Formula	Symmetry	System	Functional	Remark	Result
TaNb2Al	#123	-	hybrid DFT (HSE06)	-	density of states within about 0.2 eV of the Fermi level 0.451 states/eV per atom
SrAu2AgAl2	-	(11-20) film, about 9 Å thick, with Cd for the outermost Ag	mBEEF	doubtful	density of states within about 0.2 eV of the Fermi level 0.430 states/eV per atom
BaRh2GeP	#107	(1 0 0) surface plane, 8.0 Å thick film	hybrid DFT (HSE06)	-	density of states within about 0.2 eV of the Fermi level 0.324 states/eV per atom
CaLa2As2	P4/mbm	(100) surface, 8.0 Å film	hybrid DFT (HSE06)	-	density of states within about 0.2 eV of the Fermi level 0.434 states/eV per atom
Y3PdAl3Si2	#189	-	HSEsol	-	density of states within about 0.2 eV of the Fermi level 0.327 states/eV per atom
MgHfBi	-	(100) thin film, thickness ≈ 11 Å, indexed as {110} in the underlying tetragonal cell, Al substituted for the outermost Mg	optPBE-vdW	-	density of states within about 0.2 eV of the Fermi level 0.477 states/eV per atom
RhNi3	#139	-	HSEsol	doubtful: the cells may be in different spin or electronic states, so their differences needn't come from the stated change	density of states within about 0.2 eV of the Fermi level 0.424 states/eV per atom; spin polarisation near the Fermi level -46.05 %; largest spin moment on one atom 1.073 μB
Sn2GeSi	#164	-	hybrid DFT (HSE06)	-	density of states within about 0.2 eV of the Fermi level 0.153 states/eV per atom
NbVB	#139	(1 0 0) surface plane, 9.9 Å thick film	DFT-LDA	-	density of states within about 0.2 eV of the Fermi level 0.705 states/eV per atom
Ru2Co5	-	(0001) thin film, roughly 14 Å in thickness, a {111} face of the cubic parent, outermost ruthenium substituted with copper	DFT (PBEsol)	-	density of states within about 0.2 eV of the Fermi level 0.995 states/eV per atom; spin polarisation near the Fermi level -66.96 %; largest spin moment on one atom 1.737 μB
YSc2Ni3	#123	(1 1 0) surface plane, 6.8 Å thick film	optPBE-vdW	doubtful	density of states within about 0.2 eV of the Fermi level 0.776 states/eV per atom
WSTe	#216	(1 1 0) surface plane, 9.0 Å thick film	v2-sregTM	-	density of states within about 0.2 eV of the Fermi level 0.429 states/eV per atom
Mo3IrPt2	#10	(1 0 0) surface plane, 9.7 Å thick film	BEEF-vdW	-	density of states within about 0.2 eV of the Fermi level 0.833 states/eV per atom
Nb3Ru	#71	(0 1 0) surface plane, 9.0 Å thick film	optPBE-vdW	-	density of states within about 0.2 eV of the Fermi level 0.897 states/eV per atom
CaSc4Pd5	-	(110) thin film, thickness ≈ 9 Å, indices referred to the ordered cell, Sr substituted for the outermost Ca	HSE12s	-	density of states within about 0.2 eV of the Fermi level 0.524 states/eV per atom
Sc2BiSe	#166	(10-10) surface plane, 6.9 Å thick film	DFT (PBEsol)	-	density of states within about 0.2 eV of the Fermi level 0.666 states/eV per atom